Computed values

| compound | space group | system | method | remark | result |
|---|---|---|---|---|---|
| NaLa2AgTe4 | P2/m | - | HSE06 hybrid DFT | without LO-TO splitting | ω_max(Γ) 161 cm^-1 |
| Li2H6PtO6 | No. 147 | -2.25% biaxial strain in the (0001) plane | GW (G₀W₀@HSE06) | - | theoretical Eg 6.1 eV |